Simulation summary

- reaction Ru(EtCp)* + O* → Ru(cyclo[C(CHCH3)CHCHCHCH])* + OH* on Ru(10-11): rev-vdW-DF2 (remark: the barrier may be too low, as DFT didn't follow the whole path) C-H distance in the transition state (breaking bond) 1.54 Å, H-O distance in the transition state (forming bond) 1.10 Å, magnitude of the transition state's imaginary frequency (rigid slab) 586 cm-1, net Bader charge on the adsorbate in the transition state -0.50 e, zero-point correction to the forward barrier -0.14 eV